Task: estimate the r2SCAN meta-GGA result for Ti6Ir5Zn [No. 12].
Answer: avg. Bader charge (Ti) 1.50 e, avg. Bader charge (Ir) -1.74 e and avg. Bader charge (Zn) -0.29 e

Task: estimate the r2SCAN meta-GGA result for Ti3Fe [No. 63].
Answer: net magnetic moment μ 0.00 μ_B/atom

Q: What does r2SCAN meta-GGA give for YCu2Ge2 [No. 129]?
A: The Im ε_inter at ħω = 3 eV is 14 and the Im ε_inter at ħω = 5 eV is 8.6.

Task: estimate the r2SCAN meta-GGA result for CrFe2Ir [No. 139].
Answer: unscreened free-electron (Drude) plasma energy 5.05 eV, smallest principal value of unscreened ħω_p 4.96 eV, ħω of the lowest plasmon 20.80 eV, solar absorptance α_s (opaque) 40 %, luminous transmittance T_lum for a 10 nm thin film 15 % and width of the energy range where the principal components of Re ε differ in sign 0.00 eV

Q: What does r²SCAN+rVV10 shifted to the HSE06 gap give for KTlAg2Br6 [No. 146]?
A: The refractive index in the long-wavelength limit is 2.21, the electronic part of the relative permittivity (ε_el) is 4.88, the 589 nm refractive index is 2.08, the Δn(λ → ∞) is 0.004, the double refraction for 589 nm light is 0.004 and the optical absorption edge at 1 μm⁻¹ (direct transitions only) is 1.43 eV.

Task: estimate the r2SCAN meta-GGA result for Sr3MgAl [No. 63].
Answer: Al quadrupolar coupling constant C_Q (absolute value) 1.43 MHz and max. NQR freq. (Al) 0.425 MHz

Q: What does r2SCAN meta-GGA give for YNiGe3 [No. 65]?
A: The 4p orbital population per Ge atom (occupied states) is 2.8 and the band center ε_4p − E_F of occupied Ge states is -3.76 eV.

Task: estimate the r2SCAN meta-GGA result for TaFe3 [No. 225].
Answer: formation energy per atom -0.01 eV/atom